Calculated properties

PBE predicts that SiC (silicon carbide) (No. 187) has a density of states N(E) averaged over approximately E_F ± 0.2 eV of 0.292 states/eV per atom, an average Fermi velocity of 10.71 10⁵ m/s and an energy relative to the P63mc (form 1) phase of 1308 meV per atom.
rev-vdW-DF2 predicts that ZnFeSe2 (P-4m2) (on the lattice of MnFeSe2) has a density of states N(E) averaged over approximately E_F ± 0.2 eV of 0.753 states/eV per atom, an average Fermi velocity of 2.427 10⁵ m/s, a spin polarization around the Fermi energy of -50.18 % and a largest local magnetic moment (spin contribution) of 2.329 μ_B.
vdW-DF-cx predicts that Ti4NbN5 (No. 87) (+3% (001) biaxial strain) has a density of states N(E) averaged over approximately E_F ± 0.2 eV of 0.409 states/eV per atom.
revPBE gives TiWGe (No. 189) (-1% (11-20) biaxial strain) a density of states N(E) averaged over approximately E_F ± 0.2 eV of 0.835 states/eV per atom.
LDA gives Ta2W3N5 (No. 8) (+3% (010) biaxial strain) a density of states N(E) averaged over approximately E_F ± 0.2 eV of 0.446 states/eV per atom.
r2SCAN gives Ba2CaIrO6 (No. 225) (uniaxially strained by +0.8% along [001]) (remark: not the ground state; doubtful) a density of states N(E) averaged over approximately E_F ± 0.2 eV of 0.920 states/eV per atom.
LDA gives Cu2In (P63/mmc) (on the lattice of Au2In) a density of states N(E) averaged over approximately E_F ± 0.2 eV of 0.330 states/eV per atom.
PBEsol predicts that Ta2Nb2MoC5 (No. 44) has a density of states N(E) averaged over approximately E_F ± 0.2 eV of 0.429 states/eV per atom.
PBE gives TiIrO4 (I-4m2) (-1% uniaxial strain along [110]) a density of states N(E) averaged over approximately E_F ± 0.2 eV of 0.590 states/eV per atom, a strain energy of 0.517 meV per atom and a σ_uniaxial (tensile > 0) of -1.402 GPa.
r2SCAN predicts that Pt3NiSi4 (Pm) (+3% biaxial strain in the (001) plane) has a density of states N(E) averaged over approximately E_F ± 0.2 eV of 0.239 states/eV per atom.
PBE gives TaTiC2 (No. 123) a density of states N(E) averaged over approximately E_F ± 0.2 eV of 0.294 states/eV per atom and an average Fermi velocity of 7.018 10⁵ m/s.
PBEsol predicts that Zr4CN3 (R-3m) (+2.4% biaxial strain in the (0001) plane, other dimensions held) has a density of states N(E) averaged over approximately E_F ± 0.2 eV of 0.314 states/eV per atom, a strain energy of 24.82 meV per atom and a mean in-plane stress (negative in compression) of 13.31 GPa.
PBEsol gives an ultrathin sheet of ReSeTe (at the lattice parameters of WSeTe) a density of states N(E) averaged over approximately E_F ± 0.2 eV of 1.149 states/eV per atom.
PBE predicts that ordered W0.75Mo0.25 (No. 166) (+2.4% (11-20) biaxial strain) has a density of states N(E) averaged over approximately E_F ± 0.2 eV of 0.507 states/eV per atom, an average Fermi velocity of 7.238 10⁵ m/s, a strain energy of 27.12 meV per atom and a mean in-plane stress (negative in compression) of 10.89 GPa.
PBE gives PbCo2ZrO6 (No. 123) (at the lattice parameters of BaCo2ZrO6) (remark: doubtful) a density of states N(E) averaged over approximately E_F ± 0.2 eV of 0.514 states/eV per atom, a spin polarization around the Fermi energy of -27.89 % and a largest local magnetic moment (spin contribution) of 0.172 μ_B.
PBE+rVV10L predicts that V3Mn (No. 65) (uniaxially strained by +2.4% along [001]) has a density of states N(E) averaged over approximately E_F ± 0.2 eV of 1.004 states/eV per atom, a strain energy of 4.391 meV per atom and a σ_uniaxial (tensile > 0) of 4.513 GPa.